DFT results

r²SCAN+rVV10 shifted to the HSE06 gap predicts that C12H14I6N2 (space group P-1, no. 2) has a computed E_onset − E_g of 0.24 eV, a direct optical absorption onset E_onset at 10 μm⁻¹ of 2.71 eV, an optical absorption coefficient for vertical transitions at a wavelength of 589 nm of 0.24 per μm and a limiting efficiency of a 0.5-micrometre-thick solar cell based on the direct absorption spectrum of 16.2 %.